First-principles data

Rb2PuO2Cl4 (C2/m), nitrogen on the oxygen site (NO), 12.5% N substitution
functional: PBEsol
length of lattice vector a: 11.38 Å
length of lattice vector b: 7.410 Å
cell length c: 5.596 Å
mean distance between the dopant and the closest atom: 1.711 Å
change in average atomic volume: -1.019 %

thortveitite-type Sc2Ge2O7 (C2/m), V substituting for Ge, 25% V
functional: PBEsol
total magnetization of the cell: 1 μB
largest local magnetic moment (spin contribution): 0.746 μB

LiGaS2 (Cm)
functional: PBEsol
Hill shear modulus: 13.99 GPa
E_VRH: 39.02 GPa
Poisson's ratio (Voigt–Reuss–Hill average): 0.394
polycrystalline P-wave velocity: 4.948 km s⁻¹
transverse elastic wave velocity in the polycrystal: 2.067 km s⁻¹
θD^el: 266.4 K

RuPt12Pd3 (P4/mmm)
functional: OFR2
average DOS within approximately ±0.4 eV of the Fermi level: 1.502 states/eV per atom

SrCa2Ga (P4/mmm), (1 1 0) surface, 10.6 Å slab
functional: PBEsol
work function Φ: 2.79 eV

Ba4V2Se5S3 (P1)
functional: r2SCAN
crystallographic density Dx: 4.537 g/cm3
mean nearest-neighbour (NN) spacing: 2.544 Å
length of lattice vector a: 6.819 Å
length of lattice vector b: 7.081 Å
cell length c: 9.143 Å
mean nearest-neighbor distance dNN(S): 2.187 Å

Nb3Cu (P4/nmm), neutral Cu vacancy, 32-atom cell
functional: HISS
average DOS within approximately ±0.4 eV of the Fermi level: 0.701 states/eV per atom

RbBS2, (11-20)-cut slab, thickness ≈ 8 Å, K substituted for the outermost Rb
functional: PBEsol
ionization potential: 4.19 eV

RbK2Mn2F7 (I4/mmm), iron on the manganese site (FeMn), site fraction 1/4
functional: SCAN+rVV10
remark: not the ground state
total magnetization of the cell: 19 μB
largest local magnetic moment (spin contribution): 4.610 μB

ScZrGa4 (Imm2), tantalum on the scandium site (TaSc), 25% Ta substitution
functional: PBEsol
average DOS within approximately ±0.4 eV of the Fermi level: 0.322 states/eV per atom

SrCa8Pd6 (R-3), (11-20) surface, 8.6 Å slab
functional: HSE06
work function Φ: 2.91 eV

HfCo2NiSi5 (P3m1), neutral Si vacancy (site 4 of 5), 36-atom cell, from the pure elements
functional: r2SCAN+rVV10
formation enthalpy: 2.83 eV

SrCu3 (C2/m), neutral Cu vacancy (site 4 of 4), 36-atom cell, Sr-rich
functional: HSE06
remark: doubtful: it includes the strain energy of another functional's geometry
formation enthalpy: 0.79 eV

ZrGaSe (P4/nmm), (100) surface, 7.3 Å film
functional: LDA
work function Φ: 4.62 eV

InAl4Sb5 (Imm2)
functional: MACE-MPA-0+D3(BJ) (machine-learned potential)
Hill shear modulus: 23.38 GPa
E_VRH: 61.68 GPa
Poisson's ratio (Voigt–Reuss–Hill average): 0.319
empirically predicted hardness HV: 3.530 GPa
polycrystalline P-wave velocity: 4.367 km s⁻¹
transverse elastic wave velocity in the polycrystal: 2.251 km s⁻¹

W2Se3Te (P-6m2), neutral tungsten-site vacancy (VW) (site 3 of 3), 36 atoms per supercell, pure elements as reference
functional: LDA
remark: doubtful: it includes the strain energy of another functional's geometry
formation enthalpy: 4.99 eV

Cs5CuAs2 (R-3m), (10-10) surface, 7.1 Å film
functional: HSE12s
theoretical band gap: 0.00 eV

MnBr2 (P63mc), isolated sheet, 1 ML
functional: LDA
ionization potential: 6.01 eV

InAl3As4 (P1)
functional: r2SCAN
remark: doubtful
electron effective mass: 0.32 m_0

Zr4CoPd (P4/mcc), (1 0 1) surface, 4.1 Å slab
functional: r2SCAN+rVV10
average DOS within approximately ±0.2 eV of the Fermi level: 1.121 states/eV per atom

Rb2N3I (P4/mbm), bromine on the iodine site (BrI), site fraction 1/8
functional: TPSSh
theoretical largest gap near EF: 4.881 eV
theoretical energy separation between the highest filled and lowest empty states: 4.881 eV

Zr2GaSb3 (P-4m2), zinc on the gallium site (ZnGa), site fraction 1/4
functional: PBEsol
substitution energy: 0.39 eV

Pd4Ni2Si5Ge3 (Cm)
functional: PBEsol
remark: doubtful: the cells may differ in a second way, such as a distortion that only some of them made, so their differences needn't come from the stated change
mixing enthalpy with respect to R-3m Pd2NiGe4 and R-3m Pd2NiSi4: 6.941 meV per atom

TaV4Ga3 (Immm), (1 0 0) surface, 8.5 Å slab
functional: HISS
remark: doubtful: it includes the strain energy of another functional's geometry
surface energy σ: 2.33 J/m^2